Computed values

At the DFT-r2SCAN level, a neutral vacancy on the iodine sublattice in Rb2NbBr4I2 in #139 (periodic cell with 36 atoms) shows an average displacement of first-nearest-neighbor atoms away from the defect site of 0.251 angstrom and a max. displacement of host atoms of 0.251 angstrom.
According to SCAN+rVV10, the (001) surface of SrMg4Ag2 in #136 (film thickness 9.1 Å) has a computed band-gap energy of 0.00 eV.
At the vdW-DF level, cadmium on the indium site in Mg4Pt2InAl in #187 (on 1 of 4 sublattice sites) (remark: doubtful: it includes the strain energy of another functional's geometry) shows a substitutional energy of 0.17 eV.
At the DFT-HSE06 level, the neutral boron interstitial in SrAuZn3 in #107 (25-atom cell, chemical potentials of the pure elements) (remark: doubtful: it includes the strain energy of another functional's geometry) shows a formation energy of 1.81 eV.
According to optB88-vdW, a 2D slab of PtSSe in #8 (1 ML) (remark: doubtful) has an EA of 4.24 eV.
According to DFT (LDA), the (111) surface of USn3 in #221 (film thickness 5.2 Å) (remark: not the ground state) has a vacuum work function of 4.27 eV.
At the optPBE-vdW level, the neutral hydrogen interstitial in Hf4BN2 in #63 (periodic cell with 42 atoms) (remark: doubtful: the average over energy may be far from the value at the Fermi level itself, and can even change the other way) shows a DOS within ~0.4 eV of E_F of 0.345 states/eV per atom.
At the DFT-r2SCAN level, neutral silver on the cobalt site in Ti4CoAg in #123 (periodic cell with 24 atoms) shows a DOS within ~0.4 eV of E_F of 0.629 states/eV per atom, a spin polarization around the Fermi energy of 5.39 % and a maximum spin magnetic moment on a single atom of 1.366 μ_B.
At the optB86b-vdW level, phosphorus on the nitrogen site (site 1 of 2) in Zr3CN2 in #187 (on 1 of 12 sublattice sites) (remark: doubtful: it includes the strain energy of another functional's geometry) shows a substitutional energy of 3.02 eV.
At the DFT-r2SCAN level, the (101) surface of ThFe2Ge2 in #139 (film thickness 11.3 Å) shows a magnetic moment per atom of 0.93 μB per atom.
According to EAM (force field), PdAu6 in #123 has a V/N of 17.9 Å^3/atom.
According to r²SCAN+D3(BJ), a 2D slab of InGaSe2 in #44 (1 ML) has a ΔE_f of -0.60 eV atom⁻¹.
According to DFT-r2SCAN, a neutral vacancy on the zinc sublattice in FeIr4ZnGa2 in #123 (periodic cell with 32 atoms) has an average displacement of first-nearest-neighbor atoms away from the defect site of -0.001 angstrom and a max. displacement of host atoms of 0.060 angstrom.
According to DFT-HSE06, a neutral Se vacancy in LiZn2GaSe4 in I-42m (40-atom cell, from the pure elements) (remark: doubtful: it includes the strain energy of another functional's geometry) has a formation energy of 3.20 eV.
At the optPBE-vdW level, Mn8GaGe3 in #38 shows a computed band-gap energy of 0.00 eV.
According to DFT (LDA), Os substituting for Fe in FeGe2 in I4/mcm (1 in 8) has a DOS within ~0.4 eV of E_F of 0.603 states/eV per atom, a spin polarization around the Fermi energy of -31.91 %, a total magnetization of the cell of 7.648 μ_B and a maximum spin magnetic moment on a single atom of 1.251 μ_B.